gaseous SnMe(NMe2)3, name: tris(dimethylamido)(methyl)tin / binary-encounter-Bethe (BEB) theory on G0W0 levels//ωB97X-D3(BJ) (remark: not checked against measurements) / energy of the electron-impact ionisation cross-section maximum 71 eV
Mg-substituted Si3Ge (P-4m2, 6.25% of Ge atoms replaced, dopant density 7.5×10²⁰ cm⁻³), ordered alloy supercell, periodic charge-neutral doping, pristine r2SCAN lattice constants, SOC not included / LAK on r2SCAN geometries (remark: not checked against measurements; its carriers are neither clearly free nor bound) / total magnetization per dopant atom 1.42 Bohr magnetons / magnetic moment of the magnesium atom 0.04 Bohr magnetons / magnetic moment μ_NN on the neighbors of Mg 0.30 Bohr magnetons
the reaction COOH* → CO2* + H* on Si-terminated HfSi(210) (axes b < c < a) / rev-vdW-DF2 (remark: this method missed its lab check) / forward barrier E_a,fwd, referenced to the adsorbed reactant 0.51 eV
reaction Al(CH3)2Cl* → Al(CH3)Cl* + CH3* on Al-terminated γ-TiAl(110) precovered with 6.6 I per nm², supercell area of 1.37 nm² / optB88-vdW//rev-vdW-DF2 (remark: the same calculation in rev-vdW-DF2 missed its lab check on clean surfaces' barriers; the saddle has no imaginary mode on a rigid slab; the surface itself rearranges; the layer rearranges into a higher form than its reference, and a lower one may exist; may include a further rebuilding of the surface; it binds differently on the clean surface) / ΔΔE_TS (covered − clean, each vs. gas phase) 2.64 eV
hexagonal TiB2 (P6/mmm, no. 191), vacancy-assisted Ta migration, substituting for Ti, as a complex with a vacant Ti site / r²SCAN (remark: not checked against measurements; may not be converged with the cell's size) / binding energy of the solute–vacancy pair (positive values mean binding) 0.30 eV
bare hex-La2O3(0001), ordered monolayer of the alcohol C8H18O (R-OH → RO* + H*, R = octyl, H* on a surface anion), grafting density 4.99 molecules/nm², 2 per simulation cell / rev-vdW-DF2 (remark: not checked against measurements; includes a rearrangement of the surface) / per-molecule reaction energy ΔE_r (from the uncoated surface and gaseous reactant, ΔE_r < 0 favorable) -1.64 eV / areal reaction energy ΔE/A (uncoated surface and gas as reference, ΔE < 0 favorable) -8.2 eV/nm²
As on Ga's site with added H near the interface of Al2O3 on cation-terminated In0.5Ga0.5As(001), 0.6 Å into the In0.5Ga0.5As from interface 1, the upper cation-terminated (001) face of In0.5Ga0.5As against Al2O3 / TASK (remark: one site in one model; shallow levels aren't counted; the passivant doesn't stay bonded at the defect; includes a wider rearrangement of the stack) / most stable defect charge state with the Fermi energy at the valence-band maximum of In0.5Ga0.5As 1 e / stable charge state for the Fermi level at the In0.5Ga0.5As conduction band minimum 0.00 e
a free-standing (101) film of 6 cation layers cut from tetragonal (P42/nmc) HfO2, indexed on a 3.6 × 3.6 × 5.2 Å cell, with 2 H2O taken up on each face, doped with 1 La for Hf and 1 interstitial H per 45 Å² cell, dopants in the second cation layer at the face with the lower vacuum level before doping / r2SCAN+rVV10 (remark: not checked against measurements; the doped film is only metastable; sensitive to the arrangement of H; the k-mesh can miss a band edge) / vacuum level minus VBM at the face whose vacuum level was higher before doping 6.92 eV / ionisation potential at the surface with the lower vacuum level before doping 5.98 eV / χ at the face whose vacuum level was higher before doping 2.59 eV / EA of the face with the lower vacuum level before doping 1.65 eV / calculated E_g (counting any surface states) 4.33 eV
interstitial Bi atom in porous organosilicate glass (SiCOH) with two methyls per three Si atoms, q = -1, E_F = E_g/2 above the VBM, average of the lowest-energy sites of all cells / r2SCAN+rVV10 on r2SCAN geometries (remark: not checked against measurements; the glass is a bond-switching model) / solution energy referenced to bulk Bi 4.08 eV / solution energy referenced to the isolated Bi atom 1.54 eV
Ge_1 on Rh(110) / RPBE (remark: not checked against measurements) / adsorption energy referenced to the isolated gas-phase atom (negative if bound) -5.140 eV
aqueous cleavage of the Si-C bond of Si(OH)2-CH2 in the ring Si(OH)2CH2(SiH2CH2) (a cluster model of SiC or SiCO) by F⁻, explicit solvation by 3 further H2O, 1 mol dm⁻³ etchant, by an associative mechanism / LC-ωPBE-D3(BJ)/SMD//B3LYP-D4 (remark: this method missed its lab check) / ΔG‡(25 °C, largest rise from reactants or any earlier minimum) 85.6 kJ mol⁻¹ / per-bond log10 TST rate (rate in s⁻¹) for 1 M etchant at T = 25 °C -2.2
zinc-blende GaAs (F-43m, no. 216), B substituting for Ga adjacent to a missing Ga atom, charge -1, Cs symmetry, local vibrational mode: the 3rd highest of 3 / r²SCAN / ¹¹B→¹⁰B isotope shift of the harmonic frequency for the defect's B atom 21.4 1/cm
bond scission Si3H8* → SiH3SiH2* + SiH3* on Si-terminated MnP-structure RhSi(011) (b < a < c) bearing 12.6 Si per nm², supercell area of 1.58 nm² / optB88-vdW//rev-vdW-DF2 (remark: not checked against measurements; the search may have missed a lower arrangement of the layer) / reaction energy with each species adsorbed separately -0.97 eV
m-HfO2(010) with TiN(001) top and bottom electrodes and 7.5 additional O atoms per nm², Hf atom (bonded to 6 O at 2.02 to 2.19 Å; 2.0 Å from the defect's centre; 3.4 Å into the monoclinic HfO2(010) from the electrode's outer plane) at an O vacancy (4.1 Å into the monoclinic HfO2(010) from the electrode's outer plane) in a stack / r²SCAN (remark: one small model of the interface; includes a wider rearrangement of the stack; atoms move off their sites; the defect has rebonded away from its first site; a lower structure may be missing) / q_Bader(Hf) in the ground state 2.68 e / on-site electron population difference, core-hole state minus ground state, in bands within ~1 eV of E_F 0.26
hydroxylated β-Ga2O3(010) (5.8 terminal OH nm⁻², 5.8 bridging OH nm⁻²), reaction O-H* + ZnEt2 → O-ZnEt* + C2H6 (first ligand exchange), cell area 1.37 nm² / rev-vdW-DF2//r2SCAN+rVV10 (remark: not checked against measurements) / E(pre-reaction complex) − E(surface) − E(gas-phase reactant) -0.74 eV / energy of the separated products relative to the separated reactants -1.84 eV / reaction energy at the best site found, after byproduct desorption and relative to the separated reactants -1.90 eV / reaction energy ΔE from non-interacting reactants to adsorbed products, desorption not included -2.10 eV / energy change on desorption of the product molecule (adsorbed → gas) 0.27 eV
Sn_Zn near the a-Al2O3/a-InGaZn4O7 interface, z = 1.4 Å into a-InGaZn4O7 (z = 0 at interface 2), bonding neighbors: 4 O / TASK (remark: one site in one model; a metastable level in HSE06; the same calculation in HSE06 missed its lab check) / trap energy E_T − E_V for the +1/0 transition, with respect to the a-InGaZn4O7 valence band 1.10 eV
reaction of SiHCl2NH2 with NH3 to form SiCl2(NH2)2 and H2 in the gas phase / transition-state theory with Eckart tunneling on PW6B95-D3(BJ)//ωB97X-D3(BJ) (remark: the same calculation in ωB97M-V missed its lab check on rates) / log10 of the bimolecular rate constant in cm³/(molecule·s) at 100 °C (high-pressure limit) -31.7 / log10 of the bimolecular rate constant in cm³/(molecule·s) at 200 °C (high-pressure limit) -28.2 / log10 of the bimolecular rate constant in cm³/(molecule·s) at 300 °C (high-pressure limit) -25.8 / log10 of the bimolecular rate constant in cm³/(molecule·s) at 400 °C (high-pressure limit) -24.1
W (Im-3m, no. 229), ordered alloy with Ca substituting for 1 of 16 W atoms, uncharged W15Ca ordered cell, symmetry Pm-3m, pulled along [100] under uniaxial stress / r²SCAN / transverse strain perpendicular to the loading direction and to [010] at 1% tensile strain -0.3 % / transverse strain perpendicular to the loading direction and to [010] at 2.5% tensile strain -0.7 % / transverse strain perpendicular to the loading direction and to [010] at 5% tensile strain -1.4 % / transverse strain perpendicular to the loading direction and to [010] at 7.5% tensile strain -2.0 % / transverse strain perpendicular to the loading direction and to [010] at 10% tensile strain -2.7 % / transverse strain perpendicular to the loading direction and to [010] at 12.5% tensile strain -3.5 %
polar orthorhombic (Pca21) ZrO2 with Sc on 12.5% of the cation sites and compensating vacancies on 3.12% of the O sites, (001) film at -2% biaxial strain, one quasi-random Zr28Sc4O62 cell / r²SCAN (remark: not checked against measurements; the polar phase is strongly distorted) / lattice parameter a 5.146 Å / unit-cell parameter b 4.972 Å / c-axis lattice constant 5.173 Å
c-In2O3, Mg substituting for In, In site, CN = 6 (O), d_avg = 2.19 Å, M = 2 μB (q = +1), 1 μB (q = 0) / DD-r2SCAN (remark: the same atoms are lower as another defect; the host also self-traps holes; from an extrapolated curve; such barriers missed their lab check, and real ones can be far lower) / ΔE_b for hole capture, q = 0 (classical, from potential energy curves along the configuration coordinate) 0.00 eV / Marcus hole-capture barrier, q = 0 0.02 eV
α-Al2O3(0001) hydroxylated to 15.3 bridging OH/nm², reaction O-H* + AlMe2Cl → O-AlMe2* + HCl (first ligand exchange), cell area 1.37 nm² / transition-state theory on rev-vdW-DF2//r2SCAN+rVV10 (remark: r2SCAN+rVV10 missed its lab check on barriers; a lower path may exist; the products lie above the transition state; the saddle may be that of another motion) / log10 reaction rate (s⁻¹ per free site, from the gas, 1 Torr, 400 °C) 4.1 / log10(k_f/s⁻¹) at 100 °C starting from the adsorbed pre-reaction complex -2.1 / log10(k_f/s⁻¹) at 200 °C starting from the adsorbed pre-reaction complex 1.3 / log10(k_f/s⁻¹) at 300 °C starting from the adsorbed pre-reaction complex 3.5 / log10(k_f/s⁻¹) at 400 °C starting from the adsorbed pre-reaction complex 5.0
fluorinated MgO(111), with 13.1 F per nm², reaction Mg* + F* + CH4(g) → Mg(CH3)* + HF(g) at a top Mg atom (originally bonded to 3 O and 3 F), 1.22 nm² supercell / ωB97M-V//r2SCAN+rVV10 (remark: not checked against measurements) / energy of reaction for ligand uptake 3.09 eV
perovskite BaTiO3 with 1 Ti replaced by Nb and 1 O by N in a supercell of 8 formula units, lowest-energy configuration found, zero stress, space group Cm, pseudocubic axes with a ≤ b ≤ c / LDA (remark: the same calculation in r2SCAN+rVV10 missed its lab check; the cell is polar, so this may be a frozen ferroelectric's response) / soft-mode wavenumber along a 141 1/cm / polar soft-mode frequency ω_SM along b 141 1/cm / c-axis soft-mode frequency 275 1/cm / relative weight of the soft mode in the phonon part of the permittivity (E ∥ a) 0.24 / soft-mode fraction of the ionic dielectric constant along b 0.24 / proportion of the ionic dielectric response along c arising from the soft phonon 0.39
CaMgSi2O6 with an amorphous structure, reaction Si-O + NH3 → Si-NH2 + H-O of one molecule with one Si-O bond, at one 1.65 Å bond selected for low product energy, attacked Si coordinated by 4 O, leaving O by 1 Si and 2 Mg, its other bonds at 113° and 125° to the breaking bond / rev-vdW-DF2 on r2SCAN+rVV10 geometries (remark: barely checked against measurements; a learned potential made the glass; other bonds change too; probably about 0.2 eV too low, to judge by coupled cluster on molecules; the search is unsure in glasses with a metal; includes the molecule's move from another atom, where it may react more easily) / reaction barrier measured from the molecule's most stable state beside the bond 2.17 eV